Computed values

[transition-state theory on r²SCAN+rVV10] bare Ru(0001), reaction HfCl4 → HfCl3* + Cl* at a full inhibitor layer of pivalic acid (bound by tBuCOOH → C5H9O2* + ½ H2; 3.8 per nm²), less one molecule per cell,, 1.57 nm² cell, gas at 10 Pa (remark: not checked against measurements; from a constrained structure, not a true saddle; the inhibitors move aside, over an unknown barrier; the rate leaves out the wait in a deeper state, so may be far too fast; the top may be a constrained point on the way into the layer; with estimated vibrations): log10 of the net rate per site in s⁻¹ at 250 °C, ignoring competing reactions = -0.5, log10 of the net rate per site in s⁻¹ at 350 °C, ignoring competing reactions = -0.4